DFT results

## *SiHCl3 → *SiCl3 + *H over Ni(111)
rev-vdW-DF2 results
remark: this method missed its lab check; the path may rise further; it probably has a faster way to split; only an estimate, as no saddle converged; further bonds break past the saddle
barrier height from the adsorbed reactant to the transition state: 0.23 eV
transition-state energy relative to the gas-phase reactant: -0.20 eV

## the reaction BO* → B* + O* on Ni-terminated δ-Ni2Si(100) (axes b < a < c)
r²SCAN+rVV10//rev-vdW-DF2 results
remark: the same calculation in rev-vdW-DF2 missed its lab check
barrier height from the adsorbed reactant to the transition state: 2.04 eV

## the reaction CH2CHCH* → CHCHCH* + H* on Si-terminated hexagonal MoSi2(10-11)
optB88-vdW//rev-vdW-DF2 results
remark: the same calculation in rev-vdW-DF2 missed its lab check
barrier height from the adsorbed reactant to the transition state: 0.62 eV

## the reaction TiHF3* → TiF3* + H* on Al-terminated γ-TiAl(110)
RPBE//rev-vdW-DF2 results
remark: the saddle is mainly another motion than the bond's breaking
barrier height from the adsorbed reactant to the transition state: 0.49 eV